DFT results

| Compound | Symmetry | Theory | Result |
|---|---|---|---|
| tetragonal Ti3Ag | #129 | PET-OMAD-S (machine-learned potential) | formation energy from the elements 0.00 eV/atom |
| monoclinic AgAuAl2O4 | #12 | DFT (r2SCAN) | mean bond length at the Ag site for 2-fold coordination 2.141 Å; mean bond length at the Au site for 2-fold coordination 2.086 Å |